Computed values

DFT (r2SCAN) run on Au9Zn2Cu in Cmmm finished: E_form = -0.10 eV atom⁻¹
DFT (r2SCAN) run on Y2FeC2 in No. 12, ferromagnetic (remark: doubtful: it includes the strain energy of another functional's geometry) finished: E_form = -0.35 eV atom⁻¹
SevenNet-l3i5+D3(BJ) (machine-learned potential) run on InAl5NAs5 in Pmm2 finished: E_form = -0.36 eV atom⁻¹
SCAN run on SnMo2S3Se3 in No. 156 (remark: doubtful: it includes the strain energy of another functional's geometry) finished: E_form = -0.47 eV atom⁻¹
RPA@PBEsol run on V3Cr5 in No. 229 (remark: doubtful: it includes the strain energy of another functional's geometry) finished: E_form = -0.05 eV atom⁻¹
r2SCAN+rVV10 run on Sr6In2O in No. 225 finished: E_form = -0.92 eV atom⁻¹
MS0 run on In4AlP3Sb2 in No. 44 (remark: doubtful: it includes the strain energy of another functional's geometry) finished: E_form = -0.21 eV atom⁻¹
DFT-PBEsol run on Al2B2N3As in R3m finished: E_form = -0.73 eV atom⁻¹